Computed values

1. Ir [Fm-3m, cubic], suspended (100)-oriented film, 1.16 nm in thickness,, 6 ML thick: PBEsol + non-self-consistent spin-orbit coupling on rescaled r2SCAN geometries Fermi-level DOS per atom 0.978 states/(eV atom)
2. Cu [Fm-3m, cubic], isolated [100] nanowire with a diameter of 0.45 nm, made, 5 atoms/cell: r2SCAN Fermi-level DOS per atom 0.242 states/(eV atom)